Calculated properties

PBEsol gives the neutral point defect S_Ge in tetragonal Sr4GeS5 (space group I4) (supercell size: 40 atoms, reference: pure elements) a formation enthalpy of 2.05 eV.
r²SCAN gives the neutral point defect Ag_i in tetragonal Rb2PdAgF6 (space group I4/mmm) (supercell size: 30 atoms, reference: pure elements) (remark: doubtful: it includes the strain energy of another functional's geometry) a formation enthalpy of 2.13 eV.
LDA predicts that the neutral point defect V_N in hexagonal niobium nitride (space group P-62m) (36-atom supercell, N-rich conditions) (remark: doubtful: it includes the strain energy of another functional's geometry) has a formation enthalpy of 4.09 eV.
HSE06 gives the neutral point defect V_Nb in rhombohedral Nb3C2 (space group R-3c) (40-atom supercell, C-rich conditions) (remark: doubtful: it includes the strain energy of another functional's geometry) a formation enthalpy of 4.00 eV.